transition-state theory on r2SCAN+rVV10 predicts that the reaction O-H* + Hf(NMe2)4 → O-Hf(NMe2)3* + HNMe2 (Hf(NMe2)4 = tetrakis(dimethylamido)hafnium) on aminated monoclinic HfO2(001), with 3.8 bridging NH2 and 3.8 bridging OH per nm² (1.06 nm² cell, gas at 10 Pa) (remark: this method missed its lab check on sticking probabilities; a lower path may exist; crowded by its periodic images; the slab has a lower form) has a log10 of the net rate per site in s⁻¹, ignoring competing reactions (150 °C) of 4.1, a log10 of the net rate per site in s⁻¹, ignoring competing reactions (250 °C) of 4.1, a log10 of the net rate per site in s⁻¹, ignoring competing reactions (350 °C) of 3.7 and a log10 of the net rate per site in s⁻¹, ignoring competing reactions (450 °C) of 2.6.